Calculations on MgCdIn4O8 [F-43m] with HISS yield a computed band gap Eg of 3.9 eV.
Calculations on Al3NP2 [P-4m2] (-1.5% uniaxial strain along [001]) with r2SCAN yield a min. optical phonon freq. at Γ (imag. as negative) of 103.1 1/cm, a Tr(κL)/3 at 300 K of 33.48 W/(m K), a κ_lat ⊥ c at 300 K of 38.37 W/(m K), a lattice thermal conductivity in the c direction at 300 K of 23.68 W/(m K) and an average κL at 300 K (isotopically pure) of 33.48 W/(m K).
With PBEsol+D3, we obtain for LiNaSO4 [I-4] a min. optical phonon freq. at Γ (imag. as negative) of 83.08 1/cm.
Calculations on ZrSi2C3 [Imm2] (-3% uniaxial deformation along [010]) with HSE06 yield a maximum distance from C to its first-shell neighbors of 2.138 Å and a mean transverse normal strain of 1.074 %.